An H atom (neighbours In at 1.80 Å (which has 4 O), Zn at 2.13 Å (4 O); nearest O at 2.49 and 2.62 Å) at an O vacancy with one H 2.4 Å away (charge 0; as H on metal; the missing O was bonded to 2 In, 1 Ga and 1 Zn; the metals nearest to the vacant site are In at 2.0 Å, In at 2.1 Å, Ga at 2.2 Å, Zn at 2.5 Å and Zn at 3.6 Å) in amorphous mixed oxide of indium, gallium and zinc in the atomic proportions 1:3:2 was studied in HSE06 on r²SCAN geometries (remark: not checked against measurements; a learned potential made the glass; this form is never the stable one in HSE06), where its isotropic hyperfine constant A_iso of ¹H equals 23.6 MHz, its ¹H HFCC (smallest-magnitude principal component) equals 20.4 MHz, its intermediate-magnitude principal value of the ¹H hyperfine tensor equals 21.1 MHz and its ¹H hyperfine interaction along the principal axis of strongest coupling equals 29.2 MHz.
Within HSE06 on r²SCAN geometries, an H atom (neighbours Zn at 1.82 Å (which has 3 O), In at 1.88 Å (3 O); nearest O at 2.48 and 2.75 Å) at an O vacancy with one H 2.7 Å away (charge 0; as H on metal; the missing O was bonded to 1 In, 1 Ga and 1 Zn; the metals nearest to the vacant site are In at 2.0 Å, Zn at 2.1 Å, Zn at 2.3 Å, Zn at 3.1 Å and In at 3.2 Å) in amorphous InGaZnO4 (remark: not checked against measurements; a learned potential made the glass; the structure isn't a minimum in HSE06; it may ionize in a larger cell; this form is never the stable one in HSE06) is found to have an isotropic hyperfine constant A_iso of ¹H of 159 MHz, a ¹H HFCC (smallest-magnitude principal component) of 155 MHz, an intermediate-magnitude principal value of the ¹H hyperfine tensor of 157 MHz and a ¹H hyperfine interaction along the principal axis of strongest coupling of 163 MHz.
An H atom (neighbours Ga at 1.65 Å (which has 4 O), In at 2.29 Å (5 O); nearest O at 2.63 and 2.63 Å) at an O vacancy holding one H (charge 0; as H on metal; the missing O was bonded to 2 In and 2 Ga; nearest metals Ga at 2.0 Å, Ga at 2.0 Å, In at 2.5 Å, In at 2.5 Å and In at 3.5 Å) in amorphous In-Ga-Zn oxide (In:Ga:Zn = 2:3:1) was studied in LAK on r²SCAN geometries (remark: not checked against measurements; a learned potential made the glass; this form is never the stable one in HSE06), where its isotropic hyperfine constant A_iso of ¹H equals 92 MHz, its ¹H HFCC (smallest-magnitude principal component) equals 85.0 MHz, its intermediate-magnitude principal value of the ¹H hyperfine tensor equals 87.0 MHz and its ¹H hyperfine interaction along the principal axis of strongest coupling equals 103 MHz.
An H atom (neighbours Zn at 1.66 Å (which has 3 O), Zn at 1.67 Å (3 O); nearest O at 2.72 and 2.85 Å) at an O vacancy holding one H (charge 0; as H on metal; the missing O was bonded to 4 Zn; nearest metals Zn at 1.9 Å, Zn at 2.1 Å, Zn at 2.1 Å, Zn at 2.7 Å and Zn at 3.3 Å) in amorphous In-Zn oxide (In:Zn = 1:3) was studied in HSE06 on r²SCAN geometries (remark: not checked against measurements; a learned potential made the glass; the structure isn't a minimum in HSE06; it may ionize in a larger cell; this form is never the stable one in HSE06), where its isotropic hyperfine constant A_iso of ¹H equals 6.0 MHz, its ¹H HFCC (smallest-magnitude principal component) equals 5.2 MHz, its intermediate-magnitude principal value of the ¹H hyperfine tensor equals 5.5 MHz and its ¹H hyperfine interaction along the principal axis of strongest coupling equals 7.3 MHz.
An H atom (neighbours Ga at 1.62 Å (which has 2 O), In at 2.06 Å (5 O); nearest O at 2.36 and 2.48 Å) at an O vacancy with one H 2.8 Å away (charge 0; as H on metal; the missing O was bonded to 2 In and 1 Ga; the metals nearest to the vacant site are Ga at 1.8 Å, Ga at 2.3 Å, In at 2.4 Å, Zn at 2.5 Å and In at 2.9 Å) in amorphous mixed oxide of indium, gallium and zinc in the atomic proportions 4:2:3 was studied in LAK on r²SCAN geometries (remark: not checked against measurements; a learned potential made the glass; it may ionize in a larger cell; this form is never the stable one in HSE06), where its isotropic hyperfine constant A_iso of ¹H equals 143 MHz, its ¹H HFCC (smallest-magnitude principal component) equals 139 MHz, its intermediate-magnitude principal value of the ¹H hyperfine tensor equals 141 MHz and its ¹H hyperfine interaction along the principal axis of strongest coupling equals 151 MHz.
An H atom (neighbours Zn at 1.69 Å (which has 3 O), Ga at 1.70 Å (3 O); nearest O at 2.59 and 2.82 Å) at an O vacancy holding one H (charge 0; as H on metal; the missing O was bonded to 2 Ga and 2 Zn; nearest metals Zn at 1.8 Å, Ga at 2.1 Å, Zn at 2.6 Å, Ga at 2.8 Å and Zn at 3.1 Å) in a-GaZnO (Ga:Zn = 1:1) was studied in LAK on r²SCAN geometries (remark: not checked against measurements; a learned potential made the glass; it may ionize in a larger cell; this form is never the stable one in HSE06), where its isotropic hyperfine constant A_iso of ¹H equals 9.8 MHz, its ¹H HFCC (smallest-magnitude principal component) equals 9.1 MHz, its intermediate-magnitude principal value of the ¹H hyperfine tensor equals 9.3 MHz and its ¹H hyperfine interaction along the principal axis of strongest coupling equals 10.9 MHz.
Within LAK on r²SCAN geometries, an H atom (neighbours Ga at 1.70 Å (which has 4 O), Ga at 1.71 Å (2 O); nearest O at 2.37 and 2.58 Å) at an O vacancy holding one H (charge 0; as H on metal; the missing O was bonded to 3 Ga; nearest metals Ga at 1.9 Å, Ga at 2.2 Å, Ga at 2.3 Å, Ga at 3.0 Å and Ga at 3.5 Å) in amorphous Ga2O3 (remark: not checked against measurements; a learned potential made the glass; this form is never the stable one in HSE06) is found to have an isotropic hyperfine constant A_iso of ¹H of 92 MHz, a ¹H HFCC (smallest-magnitude principal component) of 87.0 MHz, an intermediate-magnitude principal value of the ¹H hyperfine tensor of 89.0 MHz and a ¹H hyperfine interaction along the principal axis of strongest coupling of 102 MHz.
Within DFT-r2SCAN, an H atom (neighbours Ga at 1.70 Å (which has 5 O), Ga at 1.77 Å (5 O); nearest O at 2.20 and 2.30 Å) at an O vacancy with one H 3.7 Å away (charge 0; as H on metal; the missing O was bonded to 3 Ga; the metals nearest to the vacant site are Ga at 1.5 Å, Zn at 2.1 Å, Ga at 2.6 Å, Ga at 3.1 Å and In at 4.0 Å) in amorphous In-Ga-Zn oxide (In:Ga:Zn = 1:4:1) (remark: not checked against measurements; a learned potential made the glass; this form is never the stable one in HSE06) is found to have an isotropic hyperfine constant A_iso of ¹H of 13.5 MHz, a ¹H HFCC (smallest-magnitude principal component) of 11.7 MHz, an intermediate-magnitude principal value of the ¹H hyperfine tensor of 12.9 MHz and a ¹H hyperfine interaction along the principal axis of strongest coupling of 15.9 MHz.